Simulation summary

Calculations on alpha-quartz-type GaAsO4 with DFT (PBEsol) (remark: doubtful) yield a hole mass (harmonic mean over directions) of 3.572 m_e.